DFT results

r²SCAN on HSE06 geometries run on wurtzite GaN, Cd-for-Ga substitution next to an interstitial Li atom, charge +1, spin 1/2, about Cs symmetry, nucleus: Li with 3 N at 1.97 Å, 5 Ga at 2.34 to 2.41 Å and 1 Cd at 2.40 Å, part of the defect, 3.95 Å from the atom with the most spin finished: isotropic hyperfine constant a(⁷Li) = -0.43 MHz, axial component b of the ⁷Li hyperfine tensor (A∥ = A_iso + 2b) = 0.14 MHz, ⁷Li quadrupolar coupling constant C_Q = -0.23 MHz, integrated spin magnetization in the atom's Voronoi volume = -0.001 electrons
PBEsol on HSE06 geometries run on monoclinic HfO2 [P21/c], N on O's site next to interstitial Li, charge +1, spin 1/2, on the O site with 3 Hf at a mean 2.08 Å, about C1 symmetry, nucleus: Li with 4 O at 1.81 to 2.27 Å, 1 N at 2.11 Å and 3 Hf at 2.46 to 2.75 Å, part of the defect, 2.11 Å from the atom with the most spin (remark: this charge is never the stable one) finished: isotropic hyperfine constant a(⁷Li) = -1.34 MHz, axial component b of the ⁷Li hyperfine tensor (A∥ = A_iso + 2b) = 2.04 MHz, ⁷Li quadrupolar coupling constant C_Q = 0.22 MHz, integrated spin magnetization in the atom's Voronoi volume = 0.002 electrons